First-principles data

crystal & symmetry & system & expt. & method & remark & result \\
\hline
NiTa2O6 & Cmmm & - & - & PET-OMat-S (machine-learned potential) & not the ground state & min. optical phonon freq. at Γ (imag. as negative) 29.18 cm^-1 \\
Mn₂CoGe & P4/mmm & +3% (001) biaxial strain & - & PBEsol+DMFT & - & maximum long-time d-shell magnetic moment in the paramagnetic phase 2.541 Bohr magnetons; max. d-shell μ_inst 2.971 Bohr magnetons \\
C30H12O4 & P-1 & at 8 GPa & - & HSE06+D3 & - & conduction-band effective mass 1.74 m₀ \\
Cs₂NiBrCl₅ & I4mm & +2.4% (001) biaxial strain & - & HSE06 & - & cell parameter a 7.644 angstrom; cell parameter along the c axis 10.05 angstrom; crystal density 3.291 g/cm^3; average nearest-neighbor distance 2.573 angstrom; shortest Br nearest-neighbour distance 2.379 angstrom; longest center-to-vertex distance in the Br coordination polyhedron 2.379 angstrom \\
Rb₂NaTa₃O₉ & P3̄m1 & lattice fixed to that of K₂NaTa₃O₉ & - & PBEsol & doubtful & directionally averaged hole effective mass (harmonic mean) 1.448 m₀ \\
Sr₂Rh₄CuSb₃ & P4̄m2 & - & - & SevenNet-l3i5 (machine-learned potential) & - & modulus of rigidity (Hill average) 20.89 GPa; Young's modulus E in the Hill approximation 58.26 GPa; c11 118.1 GPa; c12 59.08 GPa; c13 94.20 GPa; c33 130.8 GPa \\
LiICl₂ & P6₃/mmc & - & - & SOGGA11 & - & min. optical phonon freq. at Γ (imag. as negative) -493.4 cm^-1 \\
bixbyite Y₂O₃ & - & - & band gap = 5.6 eV (approximate) & revTPSS & - & calculated direct band gap 4.182 eV \\
ErZrCo2 & Fm-3m & - & - & optB88-vdW+U+SOC & - & near-Fermi-level density of states (DOS, window half-width ≈ 0.2 eV) 0.764 states/eV per atom; maximum local spin moment 2.801 Bohr magnetons; largest orbital moment magnitude on any atom 2.514 Bohr magnetons \\
Y₃Rh₂Pt & P4/mmm & - & - & HSE06 & - & c11 99.57 GPa; c12 138.4 GPa; c13 112.8 GPa; c33 116.1 GPa; c44 36.22 GPa \\
HfSe₃ & Cmcm & -0.5% (010) biaxial strain & - & r2SCAN+D3(BJ) & - & V/N 23.6 Å³ per atom \\
ZnGaAlS₄ & I4̄ & - & - & r²SCAN & - & V/N 20.9 Å³ per atom \\
Mo₂WPt₆Cu₃ & Cmmm & +2% (001) biaxial strain & - & PBEsol & - & near-Fermi-level density of states (DOS, window half-width ≈ 0.4 eV) 0.546 states/eV per atom; E(ε) − E(0) 10.28 meV atom⁻¹; ⟨σ_∥⟩ (tension positive) 5.311 GPa \\
Ca₄MgTe₅ & R3̄m & - & - & HSE06 & - & V/N 31.1 Å³ per atom \\
LaPt₃B & P4mm & - & - & WC & doubtful: it includes the strain energy of another functional's geometry & formation energy per atom -0.91 eV atom⁻¹ \\
Cu7Sn3 & C2/m & - & - & r²SCAN & - & V/N 14.9 Å³ per atom \\
Pb₃Hg₅S₇Se & P3m1 & - & - & r²SCAN & - & V/N 29.7 Å³ per atom \\
InGa₆P₇ & R3 & - & - & PBEsol & - & formation energy per atom -0.37 eV atom⁻¹ \\
KTlBr₂ & R3̄m & - & - & LDA & - & min. optical phonon freq. at Γ (imag. as negative) 56.64 cm^-1 \\
Ta4FeIr3 & I4/mmm & on the lattice of Hf4FeIr3 & - & PBEsol & - & near-Fermi-level density of states (DOS, window half-width ≈ 0.2 eV) 0.961 states/eV per atom; DOS spin polarization near E_F 2.85 %; maximum local spin moment 2.029 Bohr magnetons \\
LaEuAg2Cu2Ge4 & C222 & - & - & HSE06 & - & calculated bandgap 0.00 eV \\
GeI₃ & R3̄ & - & - & revPBE0 & - & calculated direct band gap 3.717 eV \\
MnGe₂ & I4/mcm & - & - & HSE06 & - & magnetic moment per atom 0.81 μB per atom \\
wadsleyite (Mg₂SiO₄) & - & +3.6% (001) biaxial strain & unstrained Mg2SiO4 (forsterite, Pnma): band gap = 8.7 eV (300 K, normal-incidence specular reflectance) & HSE06 & - & calculated bandgap 6.24 eV \\